Formula; Case; Method; Remark; Result
Q³ α-cristobalite SiO2(101) surface (4.9 SiOH nm⁻²); "band of the Si-O stretch of OH bonded to Si (mixed with the motion of the slab's own bonds; the lower in wavenumber of 2 such; one mode per cell) at the reacting site before the step O-Hf(C5H5)(NMe2)2* → O-HfH(C5H5)(NMe2)* + MeN=CH2 (earlier: HfCp(NMe2)3 binds at O-H and loses NMe2 as HNMe2), slab model with a cell area of 1.6 nm²"; rev-vdW-DF2; -; mean length of the stretching bonds 1.648 Å
(2×1) reconstruction of clean Si(001); "band of the Ge-Si stretch of SiH3 bonded to Ge (mixed with the motion of the slab's own bonds; one mode per cell) at the reacting site after the step SiH4(g) → SiH3* + H* (at neighbouring atoms of two dimers in one row (bare Si and bare Ge)), slab model with a cell area of 2.4 nm²"; rev-vdW-DF2; the product may have lower forms; mean length of the stretching bonds 2.387 Å
bare AlN(10-10); "band of the Mo-Cl stretch of Cl bonded to Mo (mixed with the motion of the slab's own bonds; one mode per cell) at the reacting site after the step MoO2Cl2 → MoO2Cl* + Cl*, slab model with a cell area of 0.9 nm²"; DFT-PBEsol; the product may have lower forms; mean length of the stretching bonds 2.269 Å
hydroxylated monoclinic HfO2(-111), with 2.3 terminal OH, 2.3 bridging OH and 2.3 H2O per nm²; band of the O-H stretch of hydrogen-bonded OH bonded to two Hf (3 modes per cell), 1.3 nm² cell; rev-vdW-DF2; -; mean length of the stretching bonds 0.988 Å
β-Si3N4(0001) with NH2 and NH coverages of 6.0 and 6.0 nm⁻²; "band of the C-C stretch of CH bonded to two C and Hf (mixed with the skeletal bend at Hf bonded to five C and three N; the lower in wavenumber of 2 such; one mode per cell) at the reacting site after the step N-H* + HfCp(NMe2)3 → N-Hf(C5H5)(NMe2)2* + HNMe2, slab model with a cell area of 1.5 nm²"; r2SCAN+rVV10; the product may have lower forms; "mean length of the stretching bonds 1.415 Å; Cartesian force constant between the bond's two atoms (along the bond) 29.2 eV/Å²; share of the named motion in the band 63 %"